Calculated properties

HSE predicts that the Mn_Nb defect in trigonal LiNbO3 has a d_min(Mn–O), q = +2 of 1.87 Å, a displacement of Mn from the lattice site in charge state +2 of 0.30 Å, a d_min(Mn–O), q = +1 of 1.80 Å, a displacement of Mn from the lattice site in charge state +1 of 0.24 Å, a d_min(Mn–O), q = 0 of 1.80 Å and a displacement of Mn from the lattice site in charge state 0 of 0.17 Å.
DD-RSH-CAM predicts that Mn on Ba's site in tetragonal BaTiO3 [P4mm] (remark: the perfect host is probably unstable at 0 K) has a d_min(Mn–O), q = +2 of 1.84 Å, a displacement of Mn from the lattice site in charge state +2 of 1.31 Å, a d_min(Mn–O), q = +1 of 1.88 Å, a displacement of Mn from the lattice site in charge state +1 of 1.37 Å, a d_min(Mn–O), q = 0 of 2.13 Å and a displacement of Mn from the lattice site in charge state 0 of 0.91 Å.
HSE predicts that the Mn_i defect in alpha-SnO has a d_min(Mn–O), q = +2 of 2.11 Å, a d_min(Mn–O), q = +1 of 1.88 Å and a d_min(Mn–O), q = 0 of 2.04 Å.